[HSE06] Li5ReN4 in Pmmn, #59: calculated Eg = 4.09 eV
[r2SCAN] SrPt4As6 in C2/c: calculated Eg = 0.26 eV
[HSE06] Cu2InBSe4 in I-42m, #121: calculated Eg = 0.81 eV
[r2SCAN] UPd2Al3 in P6/mmm, #191: calculated Eg = 0.00 eV; vs expt.: band gap 0 eV (a metal, no gap)